Simulation summary

We ran r²SCAN ΔSCF on r²SCAN+rVV10 geometries on a surface Hf atom (bonded to 3 O and 4 F, and to O of the adsorbate; 2.1 Å below the adsorbate-free surface's top heavy atom) beside intact adsorbed hexafluoroacetylacetone (enol) on fluorinated monoclinic HfO2(-111), with 18.3 F per nm² (coverage 0.76 per nm²) (remark: its lab check passed, but had no case like this; the surface is metastable, as it has a lower form; its calibration, in a metal, may not carry over; a bond of the surface opens; less sure for a transition metal in a compound) and found that its Hf 4f7/2 binding energy (referenced to the vacuum level of the adsorbate-free surface, calibrated to one measured line) is 24.91 eV. When a Hf atom (in Br2HHfS; bonded to S and 2 Br, and to 2 O of the surface) of the adsorbed product of the step O-HfBr3* + H2S → O-HfBr2(SH)* + HBr (earlier: HfBr4 binds at O-H and loses Br as HBr) on OH-terminated α-cristobalite SiO2(101) bearing 4.9 single Si–OH groups per square nanometer (coverage 0.61 per nm²) is calculated with r²SCAN ΔSCF on r²SCAN+rVV10 geometries (remark: its lab check passed, but had no case like this; its calibration, in a metal, may not carry over; the product may have lower forms; less sure for a transition metal in a compound), the Hf 4f7/2 binding energy (referenced to the vacuum level of the adsorbate-free surface, calibrated to one measured line) is 22.87 eV.